DFT results

crystal; system; functional; remark; F 1s core ionization energy (relative to the vacuum level of the surface with no adsorbate, calibrated using one experimental peak) [eV]
fluorinated (-111) surface of monoclinic HfO2 with 18.3 F atoms per nm²; "surface F atom (bonded to Hf; 0.5 Å below the adsorbate-free surface's top heavy atom) beside intact adsorbed BuSH, adsorbate coverage of 0.76 per nm²"; r2SCAN ΔSCF on r2SCAN+rVV10 geometries; "its lab check passed, but had no case like this; the surface is metastable, as it has a lower form; a bond of the surface opens"; 691.16